| Formula | Space group | Theory | Hole mass (along b) [m_e] | Hole mass (at 16° from c) [m_e] |
|---|---|---|---|---|
| Sr₂W₃O₁₀ | C2/m, No. 12 | r²SCAN+U | 0.72 | 38 |